Q: What does HSE06 give for the W–C complex (W_Hf–C_O) in monoclinic hafnia in P21/c (charge -2, spin 1, on the O site with 4 Hf at a mean 2.20 Å, about C1 symmetry, nucleus: Hf with 7 O at 2.03 to 2.27 Å, 3.92 Å from the atom with the most spin) (remark: hardly checked against measurements for such a metal; the isotropic part lacks core polarization)?
A: The hafnium-177 hyperfine interaction tensor eigenvalue closest to zero is 6.22 MHz, the intermediate-magnitude principal value of the ¹⁷⁷Hf hyperfine tensor is 6.61 MHz and the hafnium-177 hyperfine interaction tensor eigenvalue farthest from zero is 6.95 MHz.